Cd3BeS2Se2 (R3m, No. 160); DFT-PBEsol; mh* (harmonic average over directions): 0.309 m_0; polycrystalline shear modulus in the Voigt-Reuss-Hill approximation: 18.81 GPa; VRH-averaged elastic modulus E: 51.09 GPa; stiffness matrix element C11: 82.99 GPa; stiffness matrix element C12: 43.71 GPa
TaVNi6 (Cmmm, No. 65); SCAN; mean density of states in a window of roughly ±0.4 eV centred on EF: 0.618 states/eV per atom
Ga6P2As3Sb (P-4m2, No. 115), +2% biaxial strain in the (001) plane; DFT-HSE06 (remark: without LO-TO splitting); maximum zone-center phonon frequency (no LO-TO splitting): 352 cm-1
Pd2InGa (P4/mmm); SevenNet-l3i5 (machine-learned potential); formation enthalpy: -0.55 eV/atom
TaPt (P4/nmm, No. 129); PET-OMat-S (machine-learned potential); polycrystalline shear modulus in the Voigt-Reuss-Hill approximation: 80.78 GPa; VRH-averaged elastic modulus E: 216.6 GPa; stiffness matrix element C11: 290.1 GPa; stiffness matrix element C12: 238.8 GPa; stiffness matrix element C13: 163.8 GPa; stiffness matrix element C33: 324.7 GPa
TiW3 (Immm, No. 71); DFT-r2SCAN; mean density of states in a window of roughly ±0.2 eV centred on EF: 0.716 states/eV per atom; Fermi-surface average of vF: 4.493 10⁵ m/s; orientationally averaged unscreened plasma frequency: 5.771 eV; directionally averaged resistivity–mean free path product: 8.866 10⁻¹⁶ Ω m²
YAlSbAsO8 (I-4m2); DFT-HSE06; theoretical VBM–CBM gap: 3.34 eV
Cd2Zn4TeSSe4 (P1); DFT (LDA); volume: 23.9 A^3/atom
RhCuAl4 (P3m1, No. 156); DFT-PBEsol; stiffness matrix element C33: 194.9 GPa; stiffness matrix element C44: 49.59 GPa; orientationally averaged unscreened plasma frequency: 6.583 eV; unscreened plasma energy in the basal plane: 6.588 eV; Drude plasma frequency for light polarized along c: 6.573 eV; directionally averaged resistivity–mean free path product: 9.832 10⁻¹⁶ Ω m²
CaAg2SiSTe3 (Cm, No. 8); DFT-PBEsol; formation enthalpy: -0.49 eV/atom
YIn2AlN4 (Pmm2, No. 25); PET-OMAD-S (machine-learned potential); K0: 134 GPa
PbHgS2 (Pmc2_1, No. 26); MVS (remark: doubtful); mh* (harmonic average over directions): 0.914 m_0
TaNi (P4/nmm, No. 129), +1.5% biaxial strain in the (001) plane; DFT-r2SCAN; strain along the (001) plane normal: -1.485 %
Pt6Zn2N (P4/mmm, No. 123); DFT-PBEsol; mean density of states in a window of roughly ±0.2 eV centred on EF: 0.505 states/eV per atom; polycrystalline shear modulus in the Voigt-Reuss-Hill approximation: 38.71 GPa; VRH-averaged elastic modulus E: 109.8 GPa; stiffness matrix element C11: 310.3 GPa; stiffness matrix element C12: 191.5 GPa; stiffness matrix element C13: 189.4 GPa
Nb2Cu (P4/nmm, No. 129); MS-PBEl; volume: 15.9 A^3/atom
Nb4Mo3Ir (Pmmm); DFT-HSE06; formation enthalpy: -0.31 eV/atom
BeZn4SeTe4 (Imm2), +1.5% biaxial strain in the (001) plane; DFT-PBEsol; theoretical VBM–CBM gap: 1.38 eV
Zn2GaPN4 (I-4, No. 82), +3% biaxial strain in the (001) plane; DFT-r2SCAN; theoretical VBM–CBM gap: 2.67 eV
Cu3AsTe4 (P-43m, No. 215), at 0.5 GPa; DFT-HSE06; theoretical VBM–CBM gap: 0.00 eV
TiGeO4 (I-4m2, No. 119); DFT-r2SCAN; mass density: 4.652 g/cm³; mean distance to the closest neighbouring atom: 1.894 Å; a: 3.702 Å; c lattice constant: 9.611 Å; avg. NN distance at the Ge site (6 neighbors): 1.890 Å
Pb4GeSn3 (Cmm2, No. 35), +3.6% uniaxial strain along [001]; DFT-r2SCAN; a: 9.182 Å; lattice parameter b: 9.319 Å; c lattice constant: 6.963 Å; mass density: 7.010 g/cm³; mean distance to the closest neighbouring atom: 2.813 Å; shortest bond length from Pb to its first coordination sphere: 2.800 Å
GaVO4 (P2/c, No. 13); DFT-PBEsol; wavenumber of the lowest-lying optical phonon at the Brillouin zone centre (negative if imaginary): 107.4 cm-1; direction-averaged optical dielectric constant: 7.475; isotropically averaged refractive index n(λ → ∞): 2.734
RuPt2Zn (P4/mmm, No. 123); DFT (LDA); mean density of states in a window of roughly ±0.2 eV centred on EF: 0.889 states/eV per atom; Fermi-surface average of vF: 3.826 10⁵ m/s
MgZnO2 (Pmn2_1, No. 31), -0.8% biaxial strain in the (001) plane; DFT-r2SCAN; volume: 12.3 A^3/atom